Simulation summary

Mo(CO)₃ on Mo(321) was studied in RPBE//rev-vdW-DF2 (remark: the same calculation in rev-vdW-DF2 missed its lab check), where its formation energy (against Mo(s), CH4(g), H2O(g) and H2(g)) equals 3.76 eV.
gaseous AlI (name: aluminium monoiodide) was studied in ωB97X-D3(BJ), where its Hirshfeld charge on the Al atom equals 0.22 e and its Hirshfeld charge on the I atom equals -0.22 e.